1. Ca3 Ga3 Ge2 O14 Ta1 in #150: DFT-HSE06 net magnetic moment 0.00 μB/atom
2. OsTe2 in Pa-3, (100) surface: DFT-r2SCAN adsorption energy of O by r2SCAN 1.413 eV, adsorption energy of OOH by r2SCAN 3.26 eV, adsorption energy of O less that of OOH by r2SCAN -1.85 eV
3. Ag2HgSiTe2S2 in C2: DFT-HSE06 computed least direct gap 1.30 eV, computed band gap with spin-orbit coupling 1.14 eV
4. Ga2Si2O7 in C2/c: the study of doping limits (r2SCAN, against HSE06's band edges) p-type doping limit above the valence-band top 1.46 eV, n-type doping limit below the conduction-band bottom 0.74 eV